First-principles data

Q: What does rev-vdW-DF2 give for the (100) surface of CaScTiPt2 in I-4m2 (10.9 Å film)?
A: The DOS within ~0.2 eV of EF is 1.087 states/eV per atom.

Task: estimate the WC result for tetragonal CaScSe2 (calcium scandium selenide) in P4/mmm.
Answer: DOS within ~0.2 eV of EF 0.436 states/eV per atom and mean magnitude of the group velocity on the Fermi surface 5.407 10⁵ m/s

Task: estimate the DFT (r2SCAN) result for hexagonal VB2.
Answer: DOS within ~0.2 eV of EF 0.383 states/eV per atom and mean magnitude of the group velocity on the Fermi surface 5.099 10⁵ m/s

Q: What does hybrid DFT (HSE06) give for the (100) surface of tetragonal Zr-Cu-Al compound Zr5Cu2Al in I4/mmm (6.4 Å film)?
A: The DOS within ~0.2 eV of EF is 0.722 states/eV per atom.

Q: What does DFT (PBEsol) give for the (10-10) surface of trigonal Mg-La-Au-Zn compound MgLaAu2Zn2 in P-3m1 (7.8 Å film)?
A: The DOS within ~0.2 eV of EF is 0.661 states/eV per atom.

Q: What does hybrid DFT (HSE06) give for Sc2HfGa in P4/mmm?
A: The DOS within ~0.2 eV of EF is 0.715 states/eV per atom.

Task: estimate the HISS result for the (11-20) surface of Ag5Al3 in R3m (4.4 Å film).
Answer: DOS within ~0.2 eV of EF 0.417 states/eV per atom

Task: estimate the MS1 result for monoclinic Cr-Pd-Au compound CrPd3Au in C2/c (remark: not the ground state).
Answer: DOS within ~0.2 eV of EF 0.789 states/eV per atom, DOS spin polarization near EF 40.71 % and maximum local spin moment 3.369 μB

Task: estimate the HISS result for the (0001) surface of hexagonal Zr-Cu compound ZrCu3 in P6_3/mmc (6.3 Å film).
Answer: DOS within ~0.2 eV of EF 0.752 states/eV per atom

Task: estimate the optB88-vdW result for the (001) surface of monoclinic Ti-Nb-Pd compound Ti2NbPd8 in C2/m (6.0 Å film).
Answer: DOS within ~0.2 eV of EF 0.693 states/eV per atom

Q: What does DFT (r2SCAN) give for the (10-10) surface of hexagonal VMoSi (vanadium molybdenum silicide) in P-62m (17.2 Å film)?
A: The DOS within ~0.2 eV of EF is 0.608 states/eV per atom.

Task: estimate the DFT (PBEsol) result for the (110) surface of Zr5Zn4Ga in P4/mmm (4.4 Å film).
Answer: DOS within ~0.2 eV of EF 1.294 states/eV per atom